First-principles data

r2SCAN+rVV10 predicts that monoclinic HfO2 (P21/c) alloyed with Ce at 12.5% of the metal sites (clamped to the polar phase's (001) plane at -2% biaxial strain, in its own lowest orientation, one quasi-random Hf28Ce4O64 cell) (remark: not checked against measurements; the monoclinic phase is strongly distorted) has a shortest edge length of the pseudo-cubic unit cell of 4.971 Å, a second-longest pseudocubic lattice parameter of 5.167 Å and a longest edge of the pseudocubic cell of 5.441 Å. HSE06 ΔSCF predicts that a Ga atom (bonded to 2 O at 1.91 to 1.95 Å and 2 Sb at 2.67 to 2.73 Å; 0.8 Å into the GaSb from the interface) in a stack of Al2O3/Ga-terminated GaSb(001) (remark: atoms' shifts narrowly missed their lab check; one small model of the interface) has a Ga 2p BE shift (reference: mean peak position inside the GaSb) of 0.60 eV. r2SCAN ΔSCF on r2SCAN+rVV10 geometries gives a Si atom (in H5O3Si2; bonded to 3 H and Si) of the adsorbed product of the step O-SiH2(SiH3)* + O3 → O-SiH(SiH3)(OOOH)* (earlier: Si3H8 binds at O-H and loses SiH3 as SiH4) on α-cristobalite SiO2(101) with 4.9 single silanols per nm² (coverage 0.61 per nm²) (remark: its lab check passed, but had no case like this; the product may have lower forms) a Si 2p3/2 binding energy (referenced to the vacuum level of the adsorbate-free surface, calibrated to one measured line) of 105.99 eV, a Si 2p3/2 relative binding energy (substrate line set to zero) of -2.66 eV, an initial-state component of the Si 2p3/2 binding energy shift with respect to the substrate line of -2.14 eV and a core-hole screening contribution to the Si 2p3/2 BE shift relative to the substrate signal of -0.52 eV. r²SCAN predicts that interstitial Co in InAlP2 [P-4m2] has a shortest Co–P separation, defect charge +2 of 2.35 Å, a shortest Co–P separation, defect charge +1 of 2.31 Å and a shortest Co–P separation, defect charge 0 of 2.26 Å.